Computed values

N12 run on SrCa2In4O9 [R32] (remark: doubtful: the cell and its end members may not have kept one structure) finished: mixing energy relative to Sr3In4O9 and Ca3In4O9 in the R32 structure = -1.469 meV/atom
N12 run on rhombohedral strontium calcium indium oxide (Sr2CaIn4O9) [R32] (remark: doubtful: the cell and its end members may not have kept one structure) finished: mixing energy relative to Sr3In4O9 and Ca3In4O9 in the R32 structure = 9.076 meV/atom